Calculated properties

When the (0001) face of Cr₅Ge₃C (#193) is calculated with DFT-r2SCAN, the DFT-r2SCAN adsorption energy of atomic sulfur is -1.37 eV. When dilute-limit Nb incorporation in V₂B₃ (#63) is calculated with DFT-r2SCAN, the dissolution energy of niobium is -1.12 eV, the enthalpy of solution of Nb at saturation is 0.37 eV and the relaxation volume of the Nb solute is 4.9 Å3. When La₇Ga₁₆HfO₃₆ (#1) is calculated with DFT-r2SCAN, the density ρ is 6.11 g/cc, the E_hull (compound itself excluded from the hull) is 80 meV atom⁻¹ and the E_coh is 5.62 eV/atom. When La₂NiSb₂ (#194) (temperature: 1200) is calculated with PET-MAD, by classical dynamics at 300 K, the linear thermal expansion coefficient at room temperature from molecular dynamics with a universal interatomic potential is 11.9 10⁻⁶/K. When CuAuTe₄ (#13) is calculated with r²SCAN+rVV10, the enthalpy of formation is -0.07 eV/atom. We ran DFT-r2SCAN on LaIr₂Ge₂ (#129) and found that its root-mean-square Fermi speed ⟨v_F²⟩^(1/2) is 4.54 10⁵ m/s, its ω_p,a is 4.48 eV, its ω_p (E ∥ b) is 4.48 eV and its c-axis plasma energy ħω_p is 2.04 eV. When the (201) face of Ag₁₆In₁₅GaSe₁₆S₁₆ (#5) is calculated with DFT-r2SCAN, the surface energy is 0.39 J/m2. We ran DFT-r2SCAN on HfS2 (P-3m1) and found that its enthalpy of formation is -1.80 eV/atom. When AuB26N27 (Cm) is calculated with r²SCAN+rVV10, the cell volume per atom is 9.3 A^3/atom. When Sc₆TcPd₅ (#65) is calculated with DFT-PBEsol, the net spin moment is 0.00 Bohr magnetons per atom. When the neutral O vacancy in HfTeO₅ (#9) is calculated with DFT-r2SCAN, the total magnetic moment change ΔM upon vacancy formation is 0.00 Bohr magnetons. We ran r²SCAN+U on TlCa₈Cr₇F₄₀ (#2) and found that its cell volume per atom is 14.4 A^3/atom. When SrHfAs2 (R-3m) is calculated with r²SCAN+rVV10, the net spin moment is 0.00 Bohr magnetons per atom. We ran r²SCAN+rVV10 on the (001) face of DyAgTe₂ (#113) (remark: 4f levels left out) and found that its ionisation energy is 5.38 eV. We ran DFT-r2SCAN on PdAs₂O₆ (#162) and found that its bulk modulus is 167 GPa. When VAl (#65) is calculated with DFT-r2SCAN, the E_form of the lowest-energy stoichiometric antisite pair is 1.09 eV. When Mg5SeS4 (R-3m) is calculated with DFT-HSE06, the computed E_g (direct) is 3.96 eV and the computed E_g^SOC is 2.81 eV. We ran DFT-r2SCAN on TiNbC₂ (#123) and found that its cell volume per atom is 10.7 A^3/atom. We ran r²SCAN+D4 on Bi₂OS₂ (#12) and found that its exfoliation energy per unit area is 24.8 meV Å⁻² and its exfoliation energy excluding the vdW contribution is 12.13 meV Å⁻². We ran r²SCAN+rVV10 on HgGeSb₂ (#122) and found that its cell volume per atom is 31.0 A^3/atom. When Si₃As₄ (#121) is calculated with the study of doping limits (r²SCAN+rVV10, against HSE06's band edges), the E_F − E_V at the p-type doping limit is -0.43 eV and the n-type Fermi-level limit below E_C is -0.743 eV. We ran r²SCAN, Reuss's bound at 300 K on TiMn₂Al₅ (#139) and found that its bulk modulus (Reuss bound) at room temperature calculated with r²SCAN is 102.2 GPa. When BiScSe3 (P21/m) is calculated with DFT-r2SCAN, the density ρ is 5.75 g/cc, the E_hull (compound itself excluded from the hull) is 28 meV atom⁻¹ and the E_coh is 3.95 eV/atom. When Mn₂FeAl₃ (#123) is calculated with DFT-r2SCAN, the net spin moment is 0.50 Bohr magnetons per atom.